Formula	Case	Theory	d_min(O–Al) [angstrom]	Distance from O to its farthest bonded Al neighbor [angstrom]
fluorinated α-Al2O3(0001), with 5.1 terminal F and 5.1 bridging F per nm²	surface O atom (bonded to 3 Al; 2.4 Å below the surface's top heavy atom; one of 14 alike)	r2SCAN+rVV10	1.75	1.89